## KNbN2 in P41212, #92
LAK results
formation energy: -1.07 eV/atom

## Ca23HgSb8(BO3)8 in P1, #1
r2SCANh results
formation energy: -2.53 eV/atom

## BaTh2N3 in C2/m
DFT (r2SCAN) results
formation energy: -1.49 eV/atom

## W3TeS5 in Cmc21
r2SCAN+rVV10 results
formation energy: -0.76 eV/atom